Simulation summary

[LAK on r2SCAN geometries] InGaZnO4 (amorphous, low density, 5.53 g/cm³), metal with a share of the trapped electrons at an O vacancy holding one H (charge -1; with two electrons trapped on metals) (remark: such values missed their lab check; a learned potential made the glass; some sites may ionize in a larger cell; some sites include a lasting rearrangement of the glass; most sites are probably less stable than at charge +1): mean absolute ⁷¹Ga NQCC (C_Q) across 5 sites where that atom is Ga = 24.1 MHz, lowest absolute value of e²qQ/h (C_Q) for ⁷¹Ga among 5 such sites occupied by gallium = 17.6 MHz, largest magnitude of the ⁷¹Ga quadrupole coupling constant C_Q over 5 sites where the metal is Ga = 30.8 MHz, ⁷¹Ga NMR C_Q magnitude spread (1σ, 5 sites where that atom is Ga) = 5.1 MHz
[HSE06 on r2SCAN geometries] amorphous oxide of In and Ga in the atomic ratio 1:2, metal with a share of the trapped electrons at interstitial H (charge -1; with two electrons trapped on metals) (remark: such values missed their lab check; a learned potential made the glass; some sites aren't minima in HSE06; most sites include a lasting rearrangement of the glass; most sites are probably less stable than at charge +1): mean absolute ⁷¹Ga NQCC (C_Q) across 19 sites where that atom is Ga = 23.6 MHz, lowest absolute value of e²qQ/h (C_Q) for ⁷¹Ga among 19 such sites occupied by gallium = 13.3 MHz, largest magnitude of the ⁷¹Ga quadrupole coupling constant C_Q over 19 sites where the metal is Ga = 38.4 MHz, ⁷¹Ga NMR C_Q magnitude spread (1σ, 19 sites where that atom is Ga) = 8.4 MHz
[r2SCAN] amorphous Ga-Zn oxide (Ga:Zn = 5:1), nearest metal to an H on metal at an O vacancy holding two H (charge 0) (remark: such values missed their lab check; a learned potential made the glass; some sites include a lasting rearrangement of the glass): mean magnitude of the ⁷¹Ga quadrupole coupling constant C_Q over the 6 sites bonded to 4 O and 1 H = 19.2 MHz
[r2SCAN] amorphous In-Ga-Zn-O (In:Ga:Zn = 1:1:2), nearest metal to an H on metal at interstitial H (charge -1) (remark: such values missed their lab check; a learned potential made the glass; some sites include a lasting rearrangement of the glass; most sites probably have a lower form): mean absolute ⁷¹Ga NQCC (C_Q) across 9 sites where that atom is Ga = 17.5 MHz, lowest absolute value of e²qQ/h (C_Q) for ⁷¹Ga among 9 such sites occupied by gallium = 15.4 MHz, largest magnitude of the ⁷¹Ga quadrupole coupling constant C_Q over 9 sites where the metal is Ga = 22.0 MHz, ⁷¹Ga NMR C_Q magnitude spread (1σ, 9 sites where that atom is Ga) = 2.2 MHz, mean magnitude of the ⁷¹Ga quadrupole coupling constant C_Q over the 4 sites bonded to 3 O and 1 H = 17.2 MHz, mean magnitude of the ⁷¹Ga quadrupole coupling constant C_Q over the 4 sites bonded to 4 O and 1 H = 16.7 MHz
[r2SCAN] amorphous oxide of Ga and Zn in the atomic ratio 1:2, metal with a share of the trapped electrons at interstitial H (charge -1; with two electrons trapped on metals) (remark: such values missed their lab check; a learned potential made the glass; some sites may ionize in a larger cell; some sites aren't minima in HSE06; most sites include a lasting rearrangement of the glass; most sites are probably less stable than at charge +1): mean absolute ⁷¹Ga NQCC (C_Q) across 18 sites where that atom is Ga = 21.3 MHz, lowest absolute value of e²qQ/h (C_Q) for ⁷¹Ga among 18 such sites occupied by gallium = 12.2 MHz, largest magnitude of the ⁷¹Ga quadrupole coupling constant C_Q over 18 sites where the metal is Ga = 31.1 MHz, ⁷¹Ga NMR C_Q magnitude spread (1σ, 18 sites where that atom is Ga) = 4.9 MHz